Calculated properties

When F atom loss from gas-phase NbF3⁻ to give NbF2⁻ is calculated with ωB97M-V//ωB97X-D3(BJ) (remark: not checked against measurements; a ground state's spin is unsure), the energy of dissociation at 0 K is 5.67 eV.
When the reaction O-H* + MgCp2 → O-Mg(C5H5)* + CpH (first ligand exchange) on hydroxylated α-Al2O3 substrate, (0001) face, bridging OH site density 15.3 nm⁻² (in-plane supercell area 1.37 nm²) is calculated with transition-state theory on ωB97M-V//r²SCAN+rVV10 (remark: r2SCAN+rVV10 missed its lab check on barriers; a higher saddle may lie on the way), the log₁₀ of the first-order rate constant for reaction from the adsorbed state, in s⁻¹, at 100 °C is 3.0, the log₁₀ of the first-order rate constant for reaction from the adsorbed state, in s⁻¹, at 200 °C is 5.0, the log₁₀ of the first-order rate constant for reaction from the adsorbed state, in s⁻¹, at 300 °C is 6.4 and the log₁₀ of the first-order rate constant for reaction from the adsorbed state, in s⁻¹, at 400 °C is 7.3.
We ran ωB97M-V//ωB97X-D3(BJ) on the gas-phase dissociative ionization e⁻ + SiMe(NEt2) → SiMe + NEt2⁺ (rearranged) + 2 e⁻ (remark: not checked against measurements) and found that its E_th (thermochemical, 0 K) is 9.10 eV.
When a Ga atom (bonded to 5 O at 1.84 to 2.22 Å) in a-In–Ga–Zn–O with cation ratio In:Ga:Zn = 1:2:1 (quenched sample no. 3, free of defects) is calculated with LAK on r²SCAN geometries (remark: such values missed their lab check; a learned potential made the glass), the gallium-71 quadrupolar coupling C_Q is 18.2 MHz.